* Y$_3$Zn$_9$Al$_2$ (C2/m, no. 12): mBEEF density of states within about 0.4 eV of the Fermi level 0.430 states/eV per atom
* SrMg2P2O8 (P-3), (10-11) surface, 3.9 Å film: rMS-RPBEl ionization potential 6.38 eV